Simulation summary

[PBE] SnCa (space group Cmcm, No. 63) (remark: doubtful): mean Fermi velocity ⟨vF⟩ = 3.866 10⁵ m/s
[LDA] MgLa3 (space group Pm-3m, No. 221): mean Fermi velocity ⟨vF⟩ = 4.001 10⁵ m/s, arithmetic mean of the Voigt and Reuss shear moduli = 19.43 GPa, VRH-averaged elastic modulus E = 49.26 GPa, elastic stiffness constant C11 = 55.15 GPa, elastic stiffness constant C12 = 25.44 GPa, elastic stiffness constant C44 = 23.25 GPa
[PBEsol] HgCdSTe (space group P4/mmm, No. 123), using the GeHgSTe cell parameters (remark: doubtful): mean Fermi velocity ⟨vF⟩ = 7.868 10⁵ m/s
[PBE+SOC] Nb2AsP (space group Imm2, No. 44), ε_biax = +1% in the (100) plane (remark: doubtful: the k-mesh, or the interpolation on it, may be too coarse): mean Fermi velocity ⟨vF⟩ = 3.217 10⁵ m/s